DFT results

| Compound | Space group | Case | observed | Functional | Remark | Result |
|---|---|---|---|---|---|---|
| double perovskite Cs2NaLaCl6 | - | - | a = 10.992 Å (elpasolite (cubic K2NaAlF6 type), powder X-ray diffraction) | PBEsol | - | a-axis length 10.90 angstrom |
| W2MoSi6 | #21 | - | - | SevenNet-0 (machine-learned potential) | - | GH 41.17 GPa; Young's modulus (Voigt–Reuss–Hill average) 115.8 GPa; ν (Hill average) 0.407; polycrystalline longitudinal sound velocity 5.533 km/s; vt (polycrystal) 2.193 km/s; Debye characteristic temperature from elastic data 309.7 K |
| In4GaSb5 | #160 | Sb_i^0 center, pure-element reservoirs, 30-atom supercell | - | PBEsol | - | E_form 1.77 eV |
| HfMoSi | #62 | (001) surface plane, film 16.4 angstroms in thickness | - | PBE | - | work function Φ 4.25 eV |
| Nb2WCo9 | #160 | - | - | PET-OMat-S (machine-learned potential) | - | GH 117.4 GPa; Young's modulus (Voigt–Reuss–Hill average) 299.4 GPa; single-crystal elastic constant C11 393.4 GPa; single-crystal elastic constant C12 155.8 GPa; single-crystal elastic constant C13 121.1 GPa; single-crystal elastic constant C33 415.8 GPa |
| RuNiAl2 | #123 | - | - | PBE | - | near-Fermi-level density of states (DOS, window half-width ≈ 0.2 eV) 0.353 states/eV per atom; average electron speed at the Fermi level 5.315 10⁵ m/s |
| LiCdSn | P63/mmc | (11-20) surface, 7.2 Å film | - | PBEsol | - | mean NN distance 2.909 angstrom; slab thickness d between the centres of the outermost atoms 5.292 angstrom; shortest nearest-neighbor distance 2.847 angstrom |
| Sc2Au2SnGe | #115 | V_Sc^0 center (site 1 of 2), pure-element reservoirs, 24-atom supercell | - | r²SCAN+D3(BJ) | doubtful | E_form 3.75 eV |